r²SCAN+D4 gives RaSrBr4 in R-3m, No. 166 an average high-frequency dielectric constant of 3.071, a long-wavelength index of refraction (isotropic average) of 1.753 and a Δn (ne − no) of -0.001. HISS gives Ca2PdZn2 in C2/m, No. 12 a density of states within about 0.4 eV of the Fermi energy of 0.375 states/eV per atom. DFT (r2SCAN) predicts that potassium bisulfide in P21/m, No. 11 (-1.2% (001) biaxial strain) has a volume of 23 Å3/atom. EAM (force field) predicts that Cu2Al3 in P-3m1, No. 164 (+2% [11-20] uniaxial strain, lateral dimensions fixed) has a wavenumber of the lowest-lying optical phonon at the Brillouin zone centre (negative if imaginary) of 170.8 cm^-1.